First-principles data

According to r²SCAN, the (0001) surface of NbW2 (space group P-3m1) (11.0 Å film) has a work function of 3.5 eV.
According to GGA-PBEsol, the (101) surface of VMo4Si3 (space group I4/mcm) (10.7 Å film) has a work function of 4.4 eV.
According to HSE, YPt₂GaGe (100) (space group P4/nmm) (8.3 Å film) has a work function of 4.2 eV.
At the r²SCAN level, Ti₃Pt₃Ge₂Si (100) (space group Imm2) (6.2 Å film) (remark: doubtful) shows a work function of 4.3 eV.
According to r²SCAN, Nb₅V (100) (space group C2/m) (19.4 Å film) has a work function of 3.7 eV.
At the HSE level, the (110) surface of MgSc2Pd3 (space group P4/mmm) (9.3 Å film) shows a work function of 3.8 eV.
According to GGA-PBEsol, Pt₄Cu₃Al (100) (space group C2/m) (9.9 Å film) has a work function of 5.1 eV.
According to HSE, SrPdNiAl₅ (100) (space group Imm2) (10.1 Å film) has a work function of 3.9 eV.
At the r²SCAN level, a slab model of the (112̄0) surface of SrNiSi₂ (about 10 Å thick (on the ordered crystal's own axes)) shows a work function of 3.4 eV.
According to r²SCAN, TaMo₂Si₆ (100) (space group C2/m) (17.8 Å film) has a work function of 4.9 eV.
According to vdW-DF2, the (110) surface of V2RhPd2 (space group I4/mmm) (7.6 Å film) has a work function of 5.0 eV.
At the GGA-PBEsol level, Ir₂CoZn (110) (space group P4mm) (5.7 Å film) shows a work function of 5.2 eV.
At the r²SCAN level, a bromine dopant on a tellurium site (next to 3 Bi) in a sheet of BiSbSeTe₂ (25% Br) (remark: doubtful) shows a work function of 4.1 eV.
At the BEEF-vdW level, BaCaZnIn (110) (space group F4̄3m) (8.3 Å film) shows a work function of 3.2 eV.
At the r²SCAN level, the (100) surface of Sc2Ti2Sn2O (space group I4/mmm) (8.2 Å film) shows a work function of 3.7 eV.
At the GGA-PBEsol level, LuFe₂Si₂ (100) (space group I4/mmm) (7.7 Å film) shows a work function of 4.5 eV.
According to mBEEF, GaSn₂Bi (110) (space group I4̄2d) (9.1 Å film) has a work function of 4.4 eV.
According to HISS, Rh₈Ni (001) (space group I4/mmm) (5.6 Å film) has a work function of 5.0 eV.
According to r²SCAN, HfWSi (100) (space group Pnma) (10.3 Å film) has a work function of 3.4 eV.
According to r²SCAN, Co₇Ga₃ (010) (space group C2/m) (8.1 Å film) has a work function of 4.9 eV.
At the WC level, the (110) surface of Ti4MoNi (space group P4/mmm) (8.7 Å film) shows a work function of 3.8 eV.
According to r²SCAN, Nb₆VPt (100) (space group I4/mmm) (11.4 Å film) has a work function of 4.4 eV.
According to HSE, ScNiAlN (100) (space group P4/nmm) (9.9 Å film) has a work function of 3.6 eV.
At the LDA level, the (11-20) surface of CsCrTe2 (space group R-3m) (8.3 Å film) shows a work function of 3.4 eV.